HfB2 [P6/mmm], interstitial Li
functional: optB86b-vdW on r2SCAN geometries
remark: not checked against measurements; may not be converged with the cell's size
dissolution energy of Li, referenced to bulk Li: 6.53 eV

titanium [P6_3/mmc], bound vacancy–helium pair, He next to 3 Ti, including the vacancy's formation, He taken from He gas
functional: r2SCAN
remark: not checked against measurements
heat of solution without zero-point correction: 3.91 eV
zero-point-corrected energy of solution ΔE_sol: 3.97 eV

ScAl [Pm-3m], potassium substituting for aluminum, rich limits set by the pure elements or spontaneous vacancies, ignoring other compounds
functional: r2SCAN
remark: not checked against measurements
dissolution energy of K from bulk K (Sc-rich): 3.51 eV
dissolution energy of K from bulk K (Al-rich): 4.49 eV

amorphous Y2O3, one N2 molecule, at one cell's lowest site, centred 1.41 Å from the nearest atom of the undisturbed glass, closest contact N to O 2.51 Å
functional: rev-vdW-DF2 on r2SCAN+rVV10 geometries
remark: not checked against measurements; a learned potential made the glass; bonds of the glass change; counted from a lower form of the glass
solution energy (relative to the free gas, negative if bound): 0.33 eV

interstitial Ir in amorphous TiO2, charge +1, Fermi level at mid-gap, mean over cells' lowest sites
functional: HSE06 on r2SCAN geometries
remark: not checked against measurements; a learned potential made the glass
dissolution energy with respect to a free Ir atom: -5.25 eV

iridium monosilicide [Pnma], osmium in an interstitial position
functional: PBEsol on r2SCAN geometries
remark: not checked against measurements
dissolution energy of Os, referenced to bulk Os: 3.03 eV

elemental tantalum [P4_2/mnm], lithium in an interstitial position
functional: optB86b-vdW on r2SCAN geometries
remark: not checked against measurements
dissolution energy of Li, referenced to bulk Li: 2.99 eV

RhAl [Pm-3m], interstitial P, most stable site, P next to 2 Al and 4 Rh, P taken from PH3 with release of H2
functional: r2SCAN
remark: not checked against measurements; the small cell strains the interstitial, raising its energy
heat of solution without zero-point correction: 5.88 eV
zero-point-corrected energy of solution ΔE_sol: 5.72 eV

Ti2AlN [P63/mmc], Ag on Ti's site
functional: RPBE on r2SCAN geometries
remark: not checked against measurements
heat of solution of silver (references: bulk Ag and bulk Ti): 3.13 eV

ZrC [Fm-3m], interstitial Pt
functional: PBEsol on r2SCAN geometries
remark: not checked against measurements; it pushes an atom of C off its site
dissolution energy of Pt, referenced to bulk Pt: 5.83 eV

trinickel silicide [Pm-3m], P bound to the Si vacancy, P next to 12 Ni, including the vacancy's formation, P taken from PH3 with release of H2, removed Si referred to the pure element
functional: RPBE on rescaled r2SCAN geometries
remark: not checked against measurements
heat of solution without zero-point correction: 0.84 eV
ZPE-corrected solution energy (ZPE from r2SCAN): 0.65 eV

titanium trialuminide [I4/mmm], rhenium substituting for aluminum, the lowest of the inequivalent sites
functional: PBEsol on r2SCAN geometries
remark: not checked against measurements
heat of solution of rhenium (references: bulk Re and bulk Al): 1.00 eV

extra Y atom in phosphosilicate glass with one P to eight Si, charge +2, Fermi level at mid-gap, mean over cells' lowest sites
functional: HSE06 on r2SCAN geometries
remark: not checked against measurements; the glass is a bond-switching model; charge or spin leaves the guest in some cells
dissolution energy with respect to a free Y atom: -5.40 eV

molybdenum hemicarbide [Pbcn], titanium in an interstitial position
functional: optB86b-vdW on r2SCAN geometries
remark: not checked against measurements
dissolution energy of Ti, referenced to bulk Ti: 3.94 eV

Ru2Al3 [I4/mmm], beryllium substituting for ruthenium, rich limits set by the pure elements or spontaneous vacancies, ignoring other compounds
functional: RPBE on r2SCAN geometries
remark: not checked against measurements
dissolution energy of Be from bulk Be (Ru-rich): 1.87 eV
dissolution energy of Be from bulk Be (Al-rich): 0.18 eV

interstitial Mo in amorphous Na2Si2O5, charge 0, mean over cells' lowest sites
functional: PBEsol on r2SCAN geometries
remark: not checked against measurements; a learned potential made the glass; this method may prefer other sites
dissolution energy relative to bulk Mo: 4.00 eV
dissolution energy with respect to a free Mo atom: -3.12 eV

amorphous Al3O3N, one Ne atom, at one cell's lowest site, centred 2.24 Å from the nearest atom of the undisturbed glass, closest contact Ne to O 2.38 Å
functional: rev-vdW-DF2 on r2SCAN+rVV10 geometries
remark: not checked against measurements; a learned potential made the glass
solution energy (relative to the free gas, negative if bound): 0.99 eV

divanadium nitride [P-31m], rhodium substituting for vanadium
functional: r2SCAN
remark: not checked against measurements
heat of solution of rhodium (references: bulk Rh and bulk V): 2.33 eV

an extra La atom in amorphous SrTiO3, charge +3, Fermi level at mid-gap, mean over cells' lowest sites
functional: r2SCAN
remark: not checked against measurements; a learned potential made the glass
dissolution energy relative to bulk La: -5.62 eV
dissolution energy with respect to a free La atom: -9.55 eV

tantalum(III) nitride [P-6m2], chromium in an interstitial position
functional: r2SCAN
remark: not checked against measurements
dissolution energy of Cr, referenced to bulk Cr: 9.02 eV

additional Ge atom in carbon-doped oxide (SiCOH) with one methyl per Si atom, charge 0, mean over cells' lowest sites
functional: DD-PBE0 on r2SCAN geometries
remark: not checked against measurements; the glass is a bond-switching model
dissolution energy with respect to a free Ge atom: -1.70 eV

tantalum disilicide [P6_222], O bound to the Ta vacancy, O next to 3 Si, including the vacancy's formation, O taken from H2O with release of H2, removed Ta referred to the pure element
functional: RPBE on rescaled r2SCAN geometries
remark: not checked against measurements
heat of solution without zero-point correction: 4.02 eV
ZPE-corrected solution energy (ZPE from r2SCAN): 3.81 eV

tungsten monocarbide [P-6m2], tin substituting for tungsten, rich limits set by the pure elements or spontaneous vacancies, ignoring other compounds
functional: RPBE on r2SCAN geometries
remark: not checked against measurements
dissolution energy of Sn from bulk Sn (W-rich): 5.81 eV
dissolution energy of Sn from bulk Sn (C-rich): 5.40 eV

tantalum(IV) carbide [Fm-3m], gallium substituting for carbon
functional: RPBE on r2SCAN geometries
remark: not checked against measurements
heat of solution of gallium (references: bulk Ga, diamond-phase carbon): 4.54 eV